| Crystal | Case | Method | Remark | Result |
|---|---|---|---|---|
| [Ru(C$_{6}$H$_{6}$O$_{7}$)(H$_{2}$O)$_{4}$]+ in water | octahedral, doublet, ligand bound by 1 alcohol O and 1 carboxyl O, protonated at carboxyl O ×2; ligand, in any protonation state: citrate | B3LYP-D4/C-PCM with 12 explicit outer waters | - | mean bond length from Ru to the ligand's alcohol O 1.947 Å; average Ru–O(carboxyl) bond length 2.063 Å; d$_{avg}$(Ru–OH₂) 2.083 Å; number of solute–H···OH₂ hydrogen bonds to the outer waters 8; H-bond count with outer waters (solute as acceptor) 4 |
| amorphous SiO$_{2}$ with a surface OH density of 4.1 nm⁻² | band of the Hf-Cl stretch of Cl bonded to Hf (one mode per cell) at the reacting site before the step O-H* + (O)2HfCl2* → (O)3HfCl* + HCl (earlier: HfCl4 binds at O-H and loses Cl as HCl, then the grafted group loses Cl as HCl to another O-H), cell area 1.5 nm² | PBEsol | one small patch, and a learned potential made the glass | average length of the stretching bonds 2.305 Å |
| gas-phase dissociation Sn(SiMe3)Cl3 → Sn(SiMe3)Cl2 + Cl | - | ωB97M-V//ωB97X-D3(BJ) | not checked against measurements | BDE(0 K) 3.75 eV |
| amorphous In-Ga-Zn oxide (In:Ga:Zn = 2:3:1) | O atom (bonded to 2 In and 1 Ga; 2.90 Å from the defect) at an O vacancy (charge +2; the missing O was bonded to 1 In, 1 Ga and 1 Zn; nearest metals In at 2.8 Å, Zn at 2.9 Å, Ga at 3.1 Å, In at 3.3 Å and Ga at 3.5 Å) | HSE06 on r2SCAN geometries | such values missed their lab check; a learned potential made the glass; includes a lasting rearrangement of the glass | electric quadrupole coupling constant C_Q of the O-17 nucleus 5.35 MHz |
| pristine Ir(111) | F atom (bonded to Ir of the surface; one of 3 alike) of reacted SF6 (split into F3S (on Ir) and 3 × F (on Ir)), adsorption density 0.98 nm⁻² | PBEsol ΔSCF on r2SCAN+rVV10 geometries | not checked against measurements; other products may be lower | F 1s binding energy shift relative to F bonded to S in gas-phase SF$_{6}$ (work function of the adsorbate-free surface added) -7.01 eV |
| free-standing (100) film of 2 cation layers cut from body-centred tetragonal (P42/mnm) GaN | pristine surface, indexed using lattice parameters 5.5, 5.5 and 3.2 Å | HSE06 on r2SCAN+rVV10 geometries | not checked against measurements; the k-mesh can miss a band edge | IP (average of both sides) 6.18 eV; electron affinity referenced to the mean vacuum level of the two surfaces 2.70 eV; calculated band-gap energy (counting any surface states) 3.48 eV |
| bond scission in adsorbed SiHF yielding SiF* + H* on the Si/Ti-terminated (131) plane of the C54 polymorph of TiSi$_{2}$ (Miller indices for a < b < c) | - | harmonic transition-state theory on optB88-vdW//rev-vdW-DF2 | the same calculation in rev-vdW-DF2 missed its lab check on barriers | log10(k$_{f}$/s⁻¹) at 200 °C 9.3; log10(k$_{f}$/s⁻¹) at 300 °C 10.1; log10(k$_{f}$/s⁻¹) at 400 °C 10.6; lg(k$_{rev}$/s⁻¹) at 300 °C, site-normalised, unit coverages 11.1 |
| gas-phase protolysis Ni(CH2CHCH2)Cp + HI → NiCpI + CH3CHCH2 | - | ωB97M-V//ωB97X-D3(BJ) | this method missed its lab check on activation energies | activation enthalpy at 298 K relative to the separated reactants on the singlet surface 57.8 kJ/mol |